First-principles data

* monoclinic Sn2Pt2S7Se (Cm): PET-OMat-S+D3(BJ) (machine-learned potential) cell volume per atom 21 Å³/atom
* rhombohedral Li2NbSbO6 (R3): HSE06@PBE computed largest energy gap near the Fermi level 4.462 eV, computed HOMO-LUMO gap 4.462 eV
* HfZrCN (R3m), (11-20) surface, 9.8 Å film: GGA-PBE surface energy per unit area 3.1 J/m²
* W (Im-3m), (110) surface, 17.9 Å film: GGA-PBE density of states within about 0.2 eV of the Fermi energy 0.598 states/eV per atom
* orthorhombic Sn2SiGeO8 (Immm): r2SCAN+rVV10 E_form -2.1 eV atom⁻¹
* HfZr2N3 (I4/mmm), (110) surface, 6.9 Å film: GGA-PBE E_vac − EF 2.2 eV
* orthorhombic Pd-Au-Sn compound PdAuSn8 (C222): PET-OMAD-S (machine-learned potential) G_VRH 12.40 GPa, VRH-averaged elastic modulus E 34.84 GPa
* trigonal Pt2HgTe3 (platinum mercury telluride) (P-3m1): optB88-vdW density of states within about 0.4 eV of the Fermi energy 0.270 states/eV per atom
* Lu6ZnSnC2 (P4/mmm), Si substituting for C, 1 in 6: GGA-PBEsol (remark: doubtful) substitutional energy 2.6 eV
* GaAl5N6, (10-10) film, about 9 Å thick ({11-20} on the underlying hexagonal axes), with Sc for the outermost Al: optB88-vdW E_vac − E_CBM 2.0 eV
* YInAlGaO6 (R3): r²SCAN mh* (harmonic average over directions) 2.233 m₀, G_VRH 90.20 GPa, VRH-averaged elastic modulus E 230.2 GPa, C11 360.4 GPa, C12 166.7 GPa, C13 89.41 GPa
* rhombohedral BeGeAs2 (R3m): PBE+D3(BJ) density of states within about 0.2 eV of the Fermi energy 0.052 states/eV per atom
* trigonal AgInSe2 (silver indium selenide) (P3m1), (11-20) surface plane, 6.4 Å thick: GGA-PBEsol mean nearest-neighbour distance 2.546 Å, film thickness (nucleus to nucleus) 5.025 Å, shortest interatomic distance 2.479 Å
* TaW (Cmmm), (100) surface, 4.8 Å film: AM05 (remark: doubtful) density of states within about 0.2 eV of the Fermi energy 1.317 states/eV per atom
* Pt4SeS7 (P3m1), sheet, 3 layers: HSE03 computed minimum direct energy gap 1.279 eV
* rhombohedral VS2O8 (R3): r²SCAN a-axis length 8.233 Å, unit cell dimension c 22.05 Å
* ZnSe (zinc selenide), (10-10) slab, thickness ≈ 10 Å: LDA ionization energy 6.1 eV
* rhombohedral Cu-Al compound CuAl7 (R-3m), neutral V_Cu center, 32 atoms/cell: LDA density of states within about 0.4 eV of the Fermi energy 0.378 states/eV per atom
* YNbO4 (P2/c), (001) surface, 10.5 Å film: PBE0@PBE E_vac − E_CBM 2.5 eV
* rhombohedral GaSbP6 (R3m): PET-OMAD-S (machine-learned potential) G_VRH 33.02 GPa, VRH-averaged elastic modulus E 82.07 GPa, C11 133.2 GPa, C12 41.46 GPa, C13 34.59 GPa, C33 50.12 GPa
* monoclinic In6Al2Sb5As3 (C2): MACE-MPA-0 (machine-learned potential) G_VRH 19.37 GPa, VRH-averaged elastic modulus E 50.88 GPa, maximum phonon frequency at Γ (simulation cell) 315.0 cm^-1, mixing energy relative to In3AlSb4 and In3AlAs4 in the Pmm2 structure 13.43 meV/atom, Hill-averaged Poisson ratio 0.313, empirical Vickers hardness estimate 2.925 GPa
* Na2PdC2 (P-3m1), (11-20) surface, 4.5 Å film: HSE06@PBE ionization energy 3.9 eV
* trigonal Ga2AlP3 (gallium aluminum phosphide) (P3m1), (11-20) surface plane, 5.7 Å thick: HSE06@PBE computed energy band gap 1.1 eV
* trigonal K2NaCl3 (potassium sodium chloride) (P-3m1), (11-20) surface plane, 8.6 Å thick: GGA-PBE computed energy band gap 4.4 eV